Calculated properties

Formula  Space group  Functional  Remark  ΔH_mix relative to RbCsMgCl4 (I4mm) and RbCsMgBr4 (I4mm) [meV per atom]
RbCsMgBr3Cl  Imm2  r²SCAN+D3(BJ)  doubtful: it includes the strain energy of another functional's geometry  -9.206
RbCsMgBr2Cl2  I4mm  r²SCAN+D3(BJ)  doubtful: it includes the strain energy of another functional's geometry  -22.45